An O atom (bonded to 1 In and 2 Ga; 3.19 Å from the defect) at an O vacancy holding one H (charge -1; as H on metal; the missing O was bonded to 2 In and 1 Ga; nearest metals Ga at 1.7 Å, In at 2.3 Å, In at 2.4 Å, Ga at 3.1 Å and In at 3.2 Å) in amorphous In-Ga oxide (In:Ga = 1:1) was studied in r²SCAN (remark: such values missed their lab check; a learned potential made the glass; metals trap two of the electrons, and in HSE06 such forms are almost never as stable as charge +1), where its ¹⁷O quadrupole coupling C_Q (eQV_zz/h) equals 4.32 MHz and its EFG asymmetry parameter η equals 0.56.

An O atom (bonded to 2 In and 1 Ga at 1.81 to 2.13 Å) in amorphous In-Ga-Zn oxide (In:Ga:Zn = 10:1:1) (defect-free, quenched sample 1) was studied in LAK on r2SCAN geometries (remark: such values missed their lab check; a learned potential made the glass), where its ¹⁷O quadrupole coupling C_Q (eQV_zz/h) equals 4.45 MHz.

Within LAK on r2SCAN geometries, an O atom (bonded to 1 In, 1 Ga and 1 Zn; 3.20 Å from the defect) at an O vacancy (charge 0; the missing O was bonded to 1 Ga and 2 Zn; nearest metals Zn at 1.4 Å, Zn at 1.6 Å, Ga at 1.6 Å, Zn at 3.5 Å and Ga at 3.6 Å) in amorphous InGaZnO4 of low density (5.24 g/cm³) (remark: such values missed their lab check; a learned potential made the glass) is found to have a ¹⁷O quadrupole coupling C_Q (eQV_zz/h) of 4.84 MHz.

Within LAK on r2SCAN geometries, an O atom (bonded to 2 In and 1 Ga; 2.90 Å from the defect) at an O vacancy holding one H (charge +1; as H on metal; the missing O was bonded to 1 In and 2 Ga; nearest metals In at 1.9 Å, Ga at 2.4 Å, Ga at 2.7 Å, Zn at 3.2 Å and Zn at 3.3 Å) in amorphous InGaZnO_x (In/Ga/Zn molar ratio 2/1/1) (remark: such values missed their lab check; a learned potential made the glass) is found to have a ¹⁷O quadrupole coupling C_Q (eQV_zz/h) of -3.82 MHz.

An O atom (bonded to 2 In and 2 Ga; 3.87 Å from the defect) at an O vacancy (charge +2; the missing O was bonded to 1 In and 2 Ga; nearest metals In at 1.8 Å, Ga at 1.9 Å, Ga at 2.2 Å, Ga at 3.5 Å and Zn at 3.7 Å) in amorphous InGaZnO_x (In/Ga/Zn molar ratio 1/2/1) was studied in LAK on r2SCAN geometries (remark: such values missed their lab check; a learned potential made the glass; includes a lasting rearrangement of the glass; the sign means little, as η is near 1), where its ¹⁷O quadrupole coupling C_Q (eQV_zz/h) equals -1.56 MHz.

An O atom (bonded to 2 In and 2 Zn; 3.02 Å from the defect) at an O vacancy holding one H (charge +1; as H on metal; the missing O was bonded to 2 In and 2 Zn; nearest metals In at 1.9 Å, Zn at 1.9 Å, In at 2.4 Å, Zn at 2.4 Å and Zn at 3.7 Å) in amorphous InGaZnO_x (In/Ga/Zn molar ratio 2/1/3) was studied in LAK on r2SCAN geometries (remark: such values missed their lab check; a learned potential made the glass), where its ¹⁷O quadrupole coupling C_Q (eQV_zz/h) equals -2.23 MHz.

Within LAK on r2SCAN geometries, an O atom (bonded to 3 In and 1 Zn at 1.93 to 2.30 Å) in a-InZnO (In:Zn = 1:1) (defect-free, quenched sample 1) (remark: such values missed their lab check; a learned potential made the glass) is found to have a ¹⁷O quadrupole coupling C_Q (eQV_zz/h) of -2.34 MHz.

An O atom (bonded to 3 In and 2 Zn; to 3 In and 1 Zn without the defect; 2.42 Å from the defect) at an O vacancy holding one H (charge -1; as H on metal; the missing O was bonded to 1 In and 3 Zn; nearest metals Zn at 1.6 Å, Zn at 1.8 Å, In at 2.0 Å, Zn at 2.2 Å and Zn at 3.1 Å) in amorphous InGaZnO_x (In/Ga/Zn molar ratio 5/1/6) was studied in HSE06 on r2SCAN geometries (remark: such values missed their lab check; a learned potential made the glass; it may ionize in a larger cell; metals trap two of the electrons, and in HSE06 such forms are almost never as stable as charge +1), where its ¹⁷O quadrupole coupling C_Q (eQV_zz/h) equals -1.69 MHz.

Within HSE06 on r2SCAN geometries, an O atom (bonded to 2 In, 1 Ga and 1 Zn at 1.90 to 2.31 Å) in amorphous InGaZnO_x (In/Ga/Zn molar ratio 3/1/2) (defect-free, quenched sample 5) (remark: such values missed their lab check; a learned potential made the glass) is found to have a ¹⁷O quadrupole coupling C_Q (eQV_zz/h) of -3.26 MHz.

Within r²SCAN, an O atom (bonded to 3 In and 1 Zn at 2.03 to 2.22 Å) in a-InZnO (In:Zn = 5:1) (defect-free, quenched sample 1) (remark: such values missed their lab check; a learned potential made the glass) is found to have a ¹⁷O quadrupole coupling C_Q (eQV_zz/h) of 1.51 MHz and an EFG asymmetry parameter η of 0.42.

An O atom (bonded to 3 Ga; 2.83 Å from the defect) at interstitial H (charge +1; as a hydroxyl; nearest metals Ga at 2.4 Å, Zn at 2.5 Å, Ga at 2.7 Å, Ga at 2.8 Å and Zn at 2.8 Å) in a-GaZnO (Ga:Zn = 2:1) was studied in LAK on r2SCAN geometries (remark: such values missed their lab check; a learned potential made the glass), where its ¹⁷O quadrupole coupling C_Q (eQV_zz/h) equals 4.19 MHz.

Within r²SCAN, an O atom (bonded to 3 In and 1 Ga; 3.94 Å from the defect) at interstitial H (charge -1; as a hydroxyl; nearest metals In at 2.3 Å, Zn at 2.4 Å, In at 2.5 Å, Zn at 2.5 Å and In at 2.7 Å) in amorphous InGaZnO_x (In/Ga/Zn molar ratio 4/1/1) (remark: such values missed their lab check; a learned potential made the glass; it may ionize in a larger cell; metals trap two of the electrons, and in HSE06 such forms are almost never as stable as charge +1; the sign means little, as η is near 1) is found to have a ¹⁷O quadrupole coupling C_Q (eQV_zz/h) of -2.04 MHz and an EFG asymmetry parameter η of 0.91.